r²SCAN predicts that Ti12In2GaSn (space group P-6m2) has an energy of formation of -0.26 eV per atom.

GGA-PBEsol predicts that Y2PbZrO6 (space group R32, rhombohedral) has an energy of formation of -2.84 eV per atom.

PW91 gives BaFe2SnO6 (space group P4/mmm, tetragonal) (remark: doubtful: it includes the strain energy of another functional's geometry) an energy of formation of -1.63 eV per atom.

SCAN gives Nb3Mo3PtAl (space group R3, rhombohedral) (remark: doubtful: it includes the strain energy of another functional's geometry) an energy of formation of -0.34 eV per atom.